First-principles data

compound & case & functional & remark & q(EF = E_VBM), a-La2O3 [e] & stable charge q with the Fermi energy at the amorphous La2O3 conduction-band edge [e] \\
\hline
O vacancy near the amorphous La2O3/amorphous SiO2 interface & 4.9 Å into the amorphous La2O3 from interface 1, at a site bonded to 4 La & DFT-r2SCAN & one site in one model; shallow levels aren't counted; includes a wider rearrangement of the stack; the carrier is trapped on other atoms nearby; a lower structure may be missing & 2 & -1 \\